DFT results

- Si dangling bond back-bonded to two Si and one O near the interface of the HfO2/SiO2/Si(001) stack, 0.6 Å into the Si from interface 1, the upper (001) face of Si against SiO2, total charge 0, reaction: Si-H → bare Si + H in a nearby bond: DFT-HSE06 (remark: one path at one site in one model; the products have a lower arrangement; this method missed its lab check) reverse barrier 0.68 eV, reaction energy (final less initial state) 2.41 eV
- hydroxylated tetragonal SrTiO3(001), SrO-ended, with 3.3 OH that bridge two Sr and 3.3 lattice OH per nm², etch step *Sr + *OH + HF(g) + H2O(g) → *Sr-F + H2O(g) + H2O(g) (HF turning OH into H2O, with H2O as the proton's relay, with its F going to Sr), in-plane supercell area: 1.21 nm2: RPBE//r2SCAN+rVV10 (remark: not checked against measurements; a higher saddle may lie on the way; the saddle covers only a later part of the step; the saddle covers only part of the step; the saddle may be that of another motion; the surface is metastable, as it has a lower form) reverse barrier (from the adsorbed products) -0.03 eV
- Ge DB backed by three Ge atoms near the Ge(001)/GeO2 interface, 1.5 Å into the Ge from interface 2, total charge 0, reaction: Ge-H → bare Ge + H in a nearby bond: DFT-HSE06 (remark: one path at one site in one model; may include a change elsewhere in the stack; more than one step, with one saddle converged; the products have a lower arrangement; not checked against measurements) reverse barrier 0.50 eV
- α-cristobalite SiO2(101) surface with 4.9 single silanols/nm², etch step (*O)Si(CH3)3 + HF(g) + NH3(g) → *OH + NH3(g) + SiF(CH3)3(g) (HF breaking the last Si-O back bond, with NH3 as the proton's relay), lateral cell size: 1.63 nm²: RPBE//r2SCAN+rVV10 (remark: r2SCAN+rVV10 missed its lab check on barriers; a higher saddle may lie on the way; a lower path may exist; other bonds change too; the saddle covers only a later part of the step; the saddle covers only part of the step) reverse barrier (from the adsorbed products) 1.31 eV
- threefold-coordinated Ge atom bonded to two Ge and one O, close to the Al2O3/Ge(001) interface, 0.3 Å into the Ge from interface 2, the lower (001) face of Ge against Al2O3, total charge +1, reaction: Ge-H + H on an anion → bare Ge + H2: HISS (remark: one path at one site in one model; the atom ends bonded to another, not bare; not checked against measurements) reverse barrier 0.18 eV, reaction energy (final less initial state) 1.37 eV
- bare Ru(0001), reaction MoCl4* → MoCl3* + Cl* (further dissociation; following MoCl5 → MoCl4* + Cl*; the grafted Mo is bonded to one Ru of the surface), 1.01 nm² cell: r2SCAN+rVV10 (remark: not checked against measurements; other bonds change too) reverse barrier 0.68 eV
- Ge(100)-(2×1):F with one F per dimer atom, etch step (*Ge)GeF3 + HF(g) → *GeH + GeF4(g) (HF breaking the last Ge-Ge back bond; once the site has reacted with 2 F2), lateral cell size: 1.28 nm²: HSE06-D3(BJ)//r2SCAN+rVV10 (remark: r2SCAN+rVV10 missed its lab check on barriers; a higher saddle may lie on the way; may include the relief of strain in an etched pit; the by-product is still bonded) reverse barrier (from the adsorbed products) 1.24 eV
- bare alpha-Al2O3(0001), ligand transfer O* + Hhfac → O-H* + hfac*, which hands hfac to a top Al atom (originally bonded to 3 O), in-plane supercell area: 1.37 nm2: r2SCAN+rVV10 (remark: not checked against measurements; a barrierless path may exist; a higher saddle may lie on the way; a lower path may exist; the saddle covers only a later part of the step; the saddle covers only part of the step; the saddle may be that of another motion) reverse barrier 0.06 eV
- a regular Si-Si bond near the interface of SiO2 on Si0.75Ge0.25(001) strained to Si, 1.6 Å into the Si0.75Ge0.25 from interface 1, total charge 0, reaction: Si-Si + NH3 → Si-NH2 + H-Si: HISS (remark: one path at one site in one model; the bonds that change differ from those named; not checked against measurements) reverse barrier 1.91 eV
- non-defect O atom near the interface of a-InGaZnO4 with an a-HfO2 overlayer, 0.7 Å into the amorphous HfO2 from interface 2, total charge +1, reaction: O-H → H on another O, sought towards the channel's middle: DFT-r2SCAN (remark: one path at one site in one model; not checked against measurements) reverse barrier 0.63 eV
- O vacancy near the interface of amorphous Al2O3 on the (001) surface of bixbyite In2O3, 5.1 Å into the amorphous Al2O3 from interface 2, total charge +1, reaction: H in the O vacancy → the vacancy + H on a nearby anion: DFT-r2SCAN (remark: one path at one site in one model; an end point may not be fully relaxed; the end is hardly a minimum; the products have a lower arrangement; not checked against measurements) reverse barrier 0.02 eV, reaction energy (final less initial state) 2.62 eV
- threefold-coordinated Si atom bonded to two Si and one O, close to the HfO2/Si(001) interface, 0.6 Å into the Si from interface 2, the lower (001) face of Si against HfO2, total charge +1, reaction: Si-H + H on an anion → bare Si + H2: DFT-HSE06 (remark: one path at one site in one model; this method missed its lab check) reverse barrier 0.08 eV
- V_O defect in the vicinity of the interface between a-Al2O3 and the (11-20) surface of ZnO, 3.8 Å into the ZnO from interface 1, total charge +1, reaction: H in the O vacancy → the vacancy + H on a nearby anion: DFT-r2SCAN (remark: one path at one site in one model; the products have a lower arrangement; not checked against measurements) reverse barrier 1.21 eV, reaction energy (final less initial state) 0.74 eV
- near-interface Ga dangling bond backed by three N, SiO2 on the polar faces of GaN, 0.7 Å into the GaN from interface 1, the Ga face, (0001), of GaN against SiO2, total charge 0, reaction: Ga-H + HF → Ga-F + H2: HISS (remark: one path at one site in one model; the H2 is bound to the site; an end point may not be fully relaxed; more than one step, with one saddle converged; the path dips below its end; not checked against measurements) reverse barrier 0.98 eV
- missing O atom near the interface of an Al2O3 film on GaN(0001), 2.7 Å into the amorphous Al2O3 from interface 1, the Ga face, (0001), of GaN against Al2O3, total charge 0, reaction: the O vacancy + H2 → 2 H on its cations: RPBE (remark: one path at one site in one model; not checked against measurements) reverse barrier 1.85 eV
- near-interface V_N, Si3N4 on the polar faces of GaN, 1.4 Å into the amorphous Si3N4 from interface 2, the N face, (000-1), of GaN against Si3N4, total charge +1, reaction: the N vacancy + H2 → 2 H on its cations: DFT-HSE06 (remark: one path at one site in one model; the bonds that change differ from those named; not checked against measurements) reverse barrier 1.17 eV
- fluorine-covered rutile SnO2(110) slab with 4.7 atop and 4.7 bridge-site F atoms per nm², etch step *SnF + HCl(g) → *SnF-Cl + H (on 1 F) (HCl splitting its H-Cl bond), in-plane supercell area: 1.29 nm2: r2SCAN+rVV10 (remark: not checked against measurements; other bonds change too; sensitive to the slab's thickness; the product isn't quite the equation's) reverse barrier 0.49 eV
- near-interface N-Si2 dangling bond in the Si4O5N2/Si(001) system, 4.6 Å into the amorphous Si4O5N2 from interface 2, total charge 0, reaction: N-H + H′2 → N-H′ + HH′: DFT-r2SCAN (remark: one path at one site in one model; not checked against measurements) reverse barrier 3.07 eV
- α-AlF3(01-12) carrying one AlF3 adspecies, ligand transfer F* + SiCl4 → Cl* + SiFCl3, which hands Cl to the added Al atom (originally bonded to 5 F; already with 2 Cl in place of as many F), in-plane supercell area: 1.92 nm2: HSE06-D3(BJ)//r2SCAN+rVV10 (remark: r2SCAN+rVV10 missed its lab check on barriers; a higher saddle may lie on the way; other bonds change too; the barrier may be largely the molecule's release from another site) reverse barrier (from the adsorbed products) 0.81 eV
- oxygen vacancy (V_O) close to the interface between amorphous HfO2 and amorphous In2O3, 0.3 Å into the amorphous In2O3 from interface 2, total charge 0, reaction: the O vacancy + H2 → 2 H on its cations: HISS (remark: one path at one site in one model; not checked against measurements) reverse barrier 1.16 eV
- near-interface Si dangling bond with two C and one N back-bonds at nitrided SiO2 on 4H-SiC(11-20), 0.6 Å into the 4H-SiC from interface 1, total charge 0, reaction: Si• + HCl → Si-Cl + H: r2SCAN+rVV10 (remark: one path at one site in one model; the products have a lower arrangement; not checked against measurements) reverse barrier 0.45 eV
- otherwise H-passivated Si(001)-2×1 surface with non-rebonded SB steps, reaction CH3* + H* → CH4(g) (recombinative desorption) at two neighbouring atoms of a step's edge (Si-CH3 and Si-H), 4.73 nm² simulation cell: rev-vdW-DF2//r2SCAN+rVV10 (remark: r2SCAN+rVV10 missed its lab check on barriers; a spin crossing wasn't calculated; a state with two lone dangling bonds may have a lower, spin-polarized form; its electronic state is in doubt) reverse barrier (from the adsorbed products) 1.00 eV
- H-terminated Si(001)-(2×1) apart from the reaction site, with one C atom in the nearest equivalent top-layer site not bonded to the reaction site, reaction Ge2H6(g) → GeH3* + GeH3* (dissociative adsorption) at the two atoms of one dimer (bare Si and bare Si), 2.36 nm² simulation cell: RPBE//r2SCAN+rVV10 (remark: r2SCAN+rVV10 missed its lab check on barriers; a lower path may exist; other bonds change too; the product isn't quite the equation's) reverse barrier 1.24 eV
- GaN(0001), with three Cl for every four top Ga atoms, etch step *GaCl2 + *N + HF(g) + HF(g) → *GaCl2-F + *N-H + HF(g) (HF splitting its H-F bond over GaCl2 and N, with a second HF as the proton's relay), in-plane supercell area: 1.05 nm2: HSE06-D3(BJ)//r2SCAN+rVV10 (remark: not checked against measurements; a higher saddle may lie on the way; other bonds change too; the polar slab has an unscreened field; the product isn't quite the equation's; the saddle covers only a later part of the step; the saddle covers only part of the step) reverse barrier (from an intermediate) 0.77 eV
- SiO2 layer on Si(001) (model no. 2), Si dangling bond (backed by three Si, a model of the Pb1 centre) near the interface, 1.1 Å into the Si from interface 2, total charge 0, reaction: Si-H → H in one of that atom's back bonds: DFT-r2SCAN (remark: one path at one site in one model; the bonds that change differ from those named; an end point may not be fully relaxed; more than one step, with one saddle converged; the path dips below its end; the same calculation in HSE06 missed its lab check) reverse barrier 0.41 eV
- non-defect O atom near the interface of a-InGa3Zn2O8 with an a-HfO2 overlayer, 5.8 Å into the amorphous HfO2 from interface 1, total charge +1, reaction: O-H → H on another O, sought towards the channel's middle: DFT-r2SCAN (remark: one path at one site in one model; not checked against measurements) reverse barrier 0.36 eV
- β-Si3N4(0001) bearing 6.0 NH2 groups and 6.0 NH groups per nm², reaction N-MoCl4* + NH3 → N-MoCl3(NH2)* + HCl (co-reactant's ligand exchange; following N-H* + MoCl5 → N-MoCl4* + HCl; the grafted Mo is bonded to one N of the surface; one surface proton has also moved), 1.50 nm² simulation cell: r2SCAN+rVV10 (remark: this method missed its lab check on barriers; other bonds change too) reverse barrier (from the adsorbed products) 0.51 eV, overall barrier (largest rise from any state to a later one, desorption included) 1.59 eV
- a regular In-O bond near the interface of amorphous Al2O3 on amorphous In3GaZn2O8, 1.7 Å into the amorphous In3GaZn2O8 from interface 1, total charge 0, reaction: In-O + H2 → In-H + H-O: DFT-r2SCAN (remark: one path at one site in one model; may include a change elsewhere in the stack; the end is hardly a minimum; not checked against measurements) reverse barrier 0.01 eV, reaction energy (final less initial state) 0.50 eV
- bare a-HfO2, etch step *HfBr3 + HBr(g) → *HfBr3-Br + H (on 1 O) (HBr splitting its H-Br bond; once the site has reacted with 3 HBr), in-plane supercell area: 1.19 nm2: rev-vdW-DF2//r2SCAN+rVV10 (remark: not checked against measurements; a higher saddle may lie on the way; a lower path may exist; a surface atom is also pulled from its site; one patch of a glass that a learned potential made; other bonds change too; the product isn't quite the equation's; the saddle covers only a later part of the step; the saddle covers only part of the step; the saddle may be that of another motion) reverse barrier 0.71 eV
- bare a-InGaZnO4, etch step *In + *OH + HBr(g) → *In-Br + H2O(g) (HBr turning OH into H2O, with its Br going to In; once the site has reacted with 1 HBr), in-plane supercell area: 1.16 nm2: r2SCAN+rVV10 (remark: not checked against measurements; one patch of a glass that a learned potential made; other bonds change too; the reference surface relaxed to a lower form) reverse barrier (from the adsorbed products) 1.30 eV, overall barrier (largest rise from any state to a later one, desorption included) 1.31 eV
- near-interface N-Si2 dangling bond in the Si3N4/Si(001) system, 1.6 Å into the amorphous Si3N4 from interface 2, total charge +1, reaction: N-H → bare N + H in a nearby bond: HISS (remark: one path at one site in one model; the atom ends bonded to another, not bare; a carrier stays in the bands, so the reacting atoms have another charge; not checked against measurements) reverse barrier 1.39 eV, reaction energy (final less initial state) 2.19 eV
- oxygen vacancy (V_O) close to the interface between amorphous SiO2 and amorphous InGaZnO4, 2.2 Å into the amorphous InGaZnO4 from interface 2, total charge +2, reaction: H in the O vacancy + H on a nearby anion → the vacancy + H2: HISS (remark: one path at one site in one model; not checked against measurements) reverse barrier 0.15 eV